DFT results

| formula | space group | system | method | remark | result |
|---|---|---|---|---|---|
| Y₃CoAl₃Si₂ | P6̄2m | - | r2SCAN | - | lattice constant a 6.854 Å; lattice constant c 4.157 Å; density 4.545 g/cm³; mean distance to the nearest neighbour 2.685 Å; shortest distance from Co to its first shell of neighbours 2.605 Å; longest distance from Co to its first shell of neighbours 2.774 Å |
| RuWO4 | Cmmm | - | PBEsol+DMFT | - | largest lasting moment of a d shell in the paramagnet 0.284 μB; largest instantaneous moment of a d shell 1.341 μB; mass enhancement of the quasiparticles 1.346 |
| Ba3CaTi4O10 | I4/mmm | - | rMS-RPBEl | - | density of states within about 0.4 eV of the Fermi level 0.303 states/eV per atom; spin polarisation near the Fermi level 15.17 %; largest spin moment on one atom 0.256 μB |
| GaBiN | R3̄m | - | rev-vdW-DF2 | - | calculated band gap 0.00 eV |
| SnReMoS₆ | P3m1 | - | TPSS | - | density of states within about 0.2 eV of the Fermi level 0.441 states/eV per atom; spin polarisation near the Fermi level 51.56 %; largest spin moment on one atom 0.685 μB |
| Cs2PdMgBr6 | I4/mmm | - | HSE06 | - | calculated band gap 2.12 eV |
| CuAlS2 | P1 | - | rSCAN | doubtful: it includes the strain energy of another functional's geometry | energy relative to the I-42d order 60.37 meV/atom |
| V₃Hf₄Ga | Pmmm | - | PBEsol | - | energy of formation 0.01 eV per atom |
| KTlO | C2/m | +1.6% uniaxial strain along [100], other dimensions held | PBEsol | - | hole mass (harmonic mean over directions) 1.540 m_e |
| CdNbF6 | Fm-3m | - | LDA | - | bulk modulus 98 GPa |
| InAl₆Sb₇ | R3 | at the lattice parameters of InGa₆Sb₇ | LDA | - | mean electron mass 0.30 electron masses |
| tin(IV) sulfide | R3̄m | 2 GPa | rev-vdW-DF2 | - | mean electron mass 0.37 electron masses |